First-principles data

compound; system; functional; remark; core-level C 1s binding energy (from the vacuum level of the adsorbate-free surface, calibrated to one measured line) [eV]
Si0.5Ge0.5(100)-(2×1), with one H on each dimer atom; "C atom (in C9H17N2Zr; bonded to H, 2 C and Zr; one of 5 alike) of the adsorbed product of the step Si-H* + ZrCp(NMe2)3 → Si-Zr(C5H5)(NMe2)2* + HNMe2, coverage 0.82 per nm²"; PBEsol ΔSCF on r2SCAN+rVV10 geometries; "its lab check passed, but had no case like this; one random arrangement of the alloy; the product may have lower forms"; 289.67
hydroxylated monoclinic ZrO2(-111) surface (4.5 bridging OH/nm²); "C atom (in C4H13N2Si; bonded to 3 H and N; one of 4 alike) of the adsorbed product of the step O-H* + SiH(NMe2)3 → O-SiH(NMe2)2* + HNMe2, at a coverage of 0.75/nm²"; r2SCAN ΔSCF on r2SCAN+rVV10 geometries; "its lab check passed, but had no case like this; the product may have lower forms"; 290.83